| Compound | Symmetry | System | Method | Remark | Result |
|---|---|---|---|---|---|
| ZrCuGeAs | P4/nmm, no. 129 | r2SCAN structure | HSE06 + Boltzmann transport with a constant mean free path | the same calculation in r2SCAN missed its lab check; a component's sign depends on the scattering that is assumed; so anisotropic that a polycrystal's value can lie far from the mean | normal Hall coefficient at 295 K (low field along a, negative for n-type conduction) -19.3 ×10⁻¹⁰ m³/C; initial slope dρ_H/dB of the ordinary Hall resistivity at 295 K for B ∥ c (negative if electron-like) -0.091 ×10⁻¹⁰ m³/C; ordinary R_H at 295 K (low-field limit, directional average, negative if electron-like) -12.9 ×10⁻¹⁰ m³/C |
| reaction NH3* + F* → NH2* + HF* on Rh(111) precovered with 6.0 N per nm² | - | 1.01 nm² cell | rev-vdW-DF2 | the layer has a lower arrangement that the search missed | TS N···H distance (bond cleavage) 1.73 Å; d_TS(H-F), forming bond 0.98 Å; imaginary frequency of the transition state (magnitude, rigid slab) 262 cm⁻¹; q_Bader(ads) at the TS -0.31 e; ZPE difference between transition state and initial state -0.10 eV |
| anatase TiO2 | I41/amd | Mg on Ti's site | hybrid DFT (HSE06) | this charge state isn't settled | r_min(Mg–O), charge state q = -2 2.02 Å; off-center displacement of Mg (charge state -2) 0.00 Å |
| Ag substituting for Cu at the (101)[010] symmetric tilt grain boundary in θ-CuAl2 | - | 4.34 solute atoms per nm² | r2SCAN + Landauer transport | this method missed its lab check on pure metals' clean boundaries; a lower structure of the clean boundary exists; the solute changed the boundary's structure; may not be converged | change in specific resistance relative to the clean grain boundary 0.162 fΩ m²; areal resistance 0.830 fΩ m²; electron reflection coefficient R (mean) 44.8 %; area-normalised Landauer conductance, G/A 0.5394 ×10¹⁵ S/m² |
| gas-phase reaction cyclo[CH2CH2CH2CH2CH2CH2] → cyclo[CH2CH2CH2CH2CHCH] + H2 | - | - | ωB97M(2)//ωB97M-V | the same calculation in ωB97M-V missed its lab check on main-group barriers | transition-state enthalpy relative to reactants at 298 K, one step 506.5 kJ mol⁻¹ |
| cobalt monosilicide | P2_13, no. 198 | Co self-interstitial, in an open site, not as a dumbbell, lowest such form found | PBEsol + dilute-defect thermodynamics | not checked against measurements | apparent defect formation energy at 300 °C, stoichiometric composition 4.53 eV; effective formation energy at 300 °C with 0.2 at.% excess Co 3.86 eV; effective formation energy at 300 °C with 0.2 at.% excess Si 5.88 eV |
| gas-phase reaction Mg(acac)2(NH2Me) → Mg(acac)2 + MeNH2 | - | acac: acetylacetonato | PBE0-D3(BJ) | not checked against measurements | bond dissociation enthalpy (BDE) at 298 K 59.7 kJ mol⁻¹; reaction entropy at a temperature of 298 K and a pressure of 1 bar 141 J/(mol K) |
| an extra F atom in amorphous Ta2N | - | in one cell, at the highest saddle of the easiest endless path, with nearby atoms Ta 2.00, Ta 2.18, N 2.23, Ta 2.39, Ta 2.43 Å away, without zero-point energy | PBEsol on rescaled r2SCAN geometries | not checked against measurements; for H in metallic glasses such barriers are mostly above the measured ones; a learned potential made the glass | per-atom activation energy of the permeation coefficient with F2 gas as the reference state -0.75 eV; diffusion activation energy 2.44 eV |
| m-hafnium(IV) oxide | - | pair made of Hf-site Ti and H at an interstitial site, charge 0, spin 1/2, about C1 symmetry, nucleus: O with 1 H at 0.99 Å, 1 Ti at 2.15 Å and 2 Hf at 2.18 to 2.25 Å, 2.15 Å from the atom with the most spin | DD-PBE0 on HSE06 geometries | - | isotropic ¹⁷O hyperfine constant A_iso 3.10 MHz; electron–nuclear dipolar coupling constant T for ¹⁷O (A∥ = A_iso + 2T) -0.87 MHz; C_Q(¹⁷O) -5.96 MHz; Voronoi spin population of the atom 0.006 electrons |
| bare Ru(0001) | - | reacted RuCp2 (split into C10H9Ru (on Ru) and H (on Ru)), coverage 0.99 per nm² | r2SCAN on r2SCAN+rVV10 geometries | other products may be lower | work function (WF) of the surface with the adsorbed species 3.52 eV |
| the aqueous oxidation of the Ga-P bond of GaCl2(H2O)-PH2 (a cluster model of GaP) by H2O2 | - | 3 further explicit waters, etchant at 1 mol/L, an alternative to the lowest path found, multistep oxidation | PBE0-D3(BJ)/SMD//B3LYP-D4 | this method missed its lab check; the metal has fewer neighbors than in many solids, so may react far more easily than its film; the metal may hold too few waters; ωB97M-V's barriers on metals are below measured ones | Δ‡G at 25 °C (greatest increase from the reactants or any preceding local minimum) 82.5 kJ mol⁻¹ |
| amorphous In-Ga-Zn oxide (In:Ga:Zn = 2:1:1) | - | Zn atom (bonded to 4 O; 3.80 Å from the defect) at interstitial H (charge -1; as H on metal; nearest metals Zn at 1.7 Å, In at 1.9 Å, In at 2.6 Å, Zn at 2.7 Å and In at 3.0 Å) | DFT (r2SCAN) | such values missed their lab check; a learned potential made the glass; usually not the lowest form at this charge | ⁶⁷Zn quadrupole coupling constant (C_Q) 16.5 MHz; asymmetry η_Q of the quadrupole coupling tensor 0.89 |
| gaseous SiF3(hfac)⁻ | - | doublet, anion of: trifluoro(hexafluoroacetylacetonato)silane | ωB97X-D3(BJ) | - | Hirshfeld spin population on the hexafluoroacetylacetonato ligand 0.98 |
| the gas-phase silylation Al(CH3)2Cl + SiHCl3 → Al(SiCl3)(CH3)2 + HCl | - | - | ωB97M-V//ωB97X-D3(BJ) | not checked against measurements | Δ_rH(298 K) 162.6 kJ mol⁻¹; Gibbs free energy of the products relative to the reactants at 100 °C and 1 bar 167.7 kJ mol⁻¹; Gibbs free energy of the products relative to the reactants at 200 °C and 1 bar 170.1 kJ mol⁻¹; Gibbs free energy of the products relative to the reactants at 300 °C and 1 bar 172.4 kJ mol⁻¹; Gibbs free energy of the products relative to the reactants at 400 °C and 1 bar 174.8 kJ mol⁻¹ |
| hydroxylated (-111) face of monoclinic-phase ZrO2 bearing 4.5 bridging OH groups per square nanometer | - | O atom (bonded to H and C; donating an H bond to O) of intact adsorbed acetic acid, coverage 0.75 per nm² | r2SCAN+rVV10 | at best metastable, as a reacted form is lower; a bond of the surface opens | d(O–H) 1.10 Å; d(O–C) 1.28 Å; donated H-bond length (H···O) 1.35 Å; vertical distance above the highest heavy atom of the adsorbate-free surface 1.8 Å |
| SiH2⁻/SiH2(thf) DEA channel (gas phase, intact THF as the neutral fragment) | - | thf: tetrahydrofuran | ωB97M-V//ωB97X-D3(BJ) | not checked against measurements | thermodynamic energy threshold E_thr at 0 K -0.04 eV |